DFT results

| Crystal | Case | Method | Nearest-neighbour C_ads–Rh_surf distance [Å] | Longest C-C bond length in the adsorbate [Å] | Maximum Rh–C bond distance in the adsorbate [Å] |
|---|---|---|---|---|---|
| Rh(EtCp)(chd) adsorbed on Rh(111) precovered with 7.6 CO per nm² | 1.57 nm² cell, chd: 1,3-cyclohexadiene | rev-vdW-DF2 | 2.27 | 1.54 | 2.38 |